Formula	Space group	Theory	Remark	Result
Li2CaGeO4	I-42m	Boltzmann equation in r2SCAN	-	relative coherence contribution to the lattice thermal conductivity at room temperature (BTE, r2SCAN) 5.00 %; ratio of maximum to minimum directional lattice thermal conductivity at room temperature from the Boltzmann transport equation with the r2SCAN functional 1.54; smallest eigenvalue of the κ_L tensor at room temperature (r2SCAN-BTE) 5.65 W/m-K; mean relative phonon linewidth at room temperature (BTE, r2SCAN) 1.90 %; r²SCAN-calculated mean κ_ph at room temperature 7.7 W/m-K
DySe	Fm-3m	r2SCAN, for the best-conducting or the mean polarisation	-	energy of the first plasmon for the polarisation of highest conductivity or averaged over polarisations 2.82 eV
Ti4CdC3	P63/mmc	r²SCAN	-	computed band gap E_g 0.00 eV
Pb2ZrTiO6	I4mm	DD-r2SCANH with spin-orbit coupling	-	computed band gap E_g 3.55 eV
Fe2WO6	Pbcn	r2SCAN+U	without scattering by spins	κ_L along a at room temperature (BTE, r2SCAN+U) 4.87 W/m-K; κ_lat,b (300 K, BTE, r²SCAN+U) 3.51 W/m-K; r²SCAN+U Boltzmann transport lattice thermal conductivity κ_lat along [001] at room temperature 6.21 W/m-K; lattice thermal conductivity along the most conductive direction at room temperature (BTE, r2SCAN+U) 6.21 W/m-K; r2SCAN+U BTE mean phonon thermal conductivity at room temperature neglecting phonon-isotope scattering 4.89 W/m-K
KSb3O4Cl2	Amm2	perturbation theory (r2SCAN)	-	high-frequency dielectric constant used as input to AMSET 4.8
Sc5Bi4Se	C2/m	r²SCAN	-	average volume per atom 25.7 A^3/atom
Ho2MgTiO6	P21/c	Boltzmann equation in r2SCAN	-	relative coherence contribution to the lattice thermal conductivity at room temperature (BTE, r2SCAN) 9.88 %; ratio of maximum to minimum directional lattice thermal conductivity at room temperature from the Boltzmann transport equation with the r2SCAN functional 1.09; κ_lat along the lowest-conductivity axis (T = 300 K, r²SCAN) 4.82 W/m-K; mean relative phonon linewidth at room temperature (BTE, r2SCAN) 2.52 %; directionally averaged lattice thermal conductivity κ_L at room temperature from the r2SCAN phonon BTE 5.01 W/m-K